DFT results

Sn2Ge2Se5S3, two-dimensional crystal, biaxial strain ε_∥ = +2.4% by GGA-PBE (remark: doubtful) => valence band maximum below the vacuum level 6.07 eV
SrZrTe3 (P63/mmc) by GGA-PBE => mass density 5.528 g cm⁻³, average nearest-neighbor distance 3.090 Å, cell length a 7.714 Å, unit-cell edge length c 6.547 Å, mean distance d_avg of the 12 nearest atoms from the Sr site 3.865 Å